Computed values

| Compound | Space group | Case | Theory | Remark | Result |
|---|---|---|---|---|---|
| strontium tin oxide Sr₂Sn₃O₈ | C2/m, no. 12 | P_O defect (site 2 of 3), 1 in 16 | DFT (LDA) | doubtful | theoretical widest gap near the Fermi level 0.957 eV |
| potassium silver chloride K₄AgCl₅ | I4, no. 79 | - | PBEsol+D3 | - | mean electron effective mass 0.50 electron masses |
| intermetallic NiAgAl₂(110) surface | P4/mmm, no. 123 | 10.2 Å film | DFT-HSE06 | doubtful: it includes the strain energy of another functional's geometry | surface energy 1.31 J/m² |
| antiperovskite SnSr₃O | Pm3̄m, no. 221 | As_Sn defect, 1 in 7 | DFT-PBEsol | - | substitution energy -0.02 eV |
| Sr6Sb3O2 | I4/mmm | (101) surface, 14.6 Å film | HISS | - | work function 3.27 eV |
| RbCsHCl | R3m, no. 160 | - | PBEsol+D3(BJ) | - | mean electron effective mass 0.49 electron masses |
| Ga₄In₄Se₇Te | P1, no. 1 | - | HSE06+D3(BJ) | - | theoretical widest gap near the Fermi level 1.206 eV; theoretical gap between filled and empty levels 1.206 eV |
| Co₃CSn | R3̄m, no. 166 | - | DFT-PBEsol | - | density of states within about 0.4 eV of the Fermi level 0.854 states/eV per atom; spin polarisation near the Fermi level -7.65 %; largest spin moment on one atom 0.462 μB |
| AlLaB₂O₆ | R3̄, no. 148 | Ca_La defect, 1 in 4 | DFT-r2SCAN | - | net spin moment of the cell 1 μB; largest spin moment on one atom 0.049 μB |
| Co2Si3 | - | (0001) film, about 9 Å thick | DFT-PBEsol | - | work function 4.68 eV |
| indium gallium aluminum phosphide In₃Ga₂Al₃P₈ | Pm, no. 6 | - | DFT-HSE06 | - | theoretical widest gap near the Fermi level 2.000 eV; theoretical gap between filled and empty levels 2.000 eV |
| zirconium platinum silicide ZrPtSi | P6₃mc, no. 186 | Ni_Pt defect, 1 in 12 | DFT-PBEsol | - | substitution energy 0.66 eV |
| MoGeSi(100) surface | P4/nmm, no. 129 | 8.5 Å film | HISS | doubtful: it includes the strain energy of another functional's geometry | surface energy 2.36 J/m² |
| ilmenite-type MgGeO3 | R-3 | S substituting for O, 1 in 24 | DFT-HSE06 | - | lattice constant a 5.001 Å; lattice constant c 13.97 Å; mean distance from the doped site to its 4 nearest neighbours 2.253 Å; change in volume per atom 3.918 % |
| TlNa₂PO₄ | I4̄2m, no. 121 | - | DD-RSH-CAM | - | theoretical widest gap near the Fermi level 6.366 eV; theoretical gap between filled and empty levels 6.366 eV |
| Nb5Mo | P4/mmm | Ti substituting for Nb (site 1 of 3), 1 in 20 | r2SCAN+rVV10 | - | substitution energy 0.22 eV |